compound  space group  functional  remark  energy of formation [eV per atom]
Fe9PtNi2  P4/mmm  DFT-PBE  doubtful: it includes the strain energy of another functional's geometry  -0.01